DFT results

[SbOCl(OH)4]²⁻ in aqueous solution, octahedrally coordinated, singlet spin state / ωB97M-V/SMD//B3LYP-D4 with no outer waters / Wiberg bond order from Sb to Cl: 0.42 / Wiberg bond order from Sb to oxo: 0.90 / lowest Wiberg bond order from Sb to hydroxide: 0.52 / highest Wiberg bond order from Sb to hydroxide: 0.55